According to GGA-PBEsol, Si5C3Sn2 in Imm2, #44 has a density of electronic states g(E) within roughly 0.4 eV on either side of the Fermi level of 0.260 states/eV per atom and a frequency of the highest optical mode at Γ in the computed cell of 880.6 cm-1.
According to GGA-PBEsol, Be3N2 in P63/mmc (+2.4% biaxial strain in the (0001) plane) has an energy relative to the unstrained structure of 13.29 meV atom⁻¹ and a ⟨σ_∥⟩ (tension positive) of 12.47 GPa.
At the HSE06 level, FeRu3Ga12 in Amm2, #38 (+2.4% biaxial strain in the (001) plane) shows a calculated minimum direct band gap of 1.128 eV, an energy relative to the unstrained structure of 14.27 meV atom⁻¹ and a ⟨σ_∥⟩ (tension positive) of 5.397 GPa.
At the r²SCAN level, ZnPb4Se2Te3 in I-4m2 shows an average electron effective mass of 0.66 m_0.
At the SG4 level, Ag3Zn2Al in Cmmm, #65 shows an enthalpy of formation of -0.08 eV per atom.
At the r²SCAN level, CaAg2Ge2 in I4/mmm, #139 (on the lattice of CaNi2Ge2) shows a basal-plane resistivity due to electron-phonon scattering at 300 K of 7.558 μΩ·cm, a phonon-limited electrical resistivity ρ_c at 300 K of 5.204 μΩ·cm, an electron-phonon mass enhancement parameter λ of 0.213 and an average distance an electron travels between collisions at 300 K of 21.34 nm.
At the HSE06 level, AlNbO4 (aluminium niobate) in P2/c, #13 shows a calculated band gap E_g of 4.75 eV.
At the HSE06 level, GeSi3 in Cmme shows an enthalpy of formation of 0.12 eV per atom.
According to PET-OMAD-S (machine-learned potential), Zr4GaC2P in P-6m2, #187 (remark: without LO-TO splitting) has a highest Γ-point phonon frequency of 542 cm-1.
At the r²SCAN level, Mg2Zn2Se3Te in Cm, #8 shows a m_h* (harmonic average over directions) of 0.423 m_0.
According to BEEF-vdW, BeInAlSe4 in I-4, #82 has a calculated band gap E_g of 1.50 eV.
According to SevenNet-0 (machine-learned potential), Ba2ScAsS3O3 in Fmm2, #42 (remark: doubtful: the cell and its end members may not have kept one structure) has an enthalpy of mixing ΔH_mix from the Fm-3m end members Ba2ScAsO6 and Ba2ScAsS6 of 125.1 meV atom⁻¹.